First-principles data

[HSE06] aluminum gallium carbide (Al3GaC3) (Pm) (remark: doubtful: it includes the strain energy of another functional's geometry): alloy formation enthalpy from the R-3m parent compounds Al4C3 and Ga4C3 = 5.772 meV/atom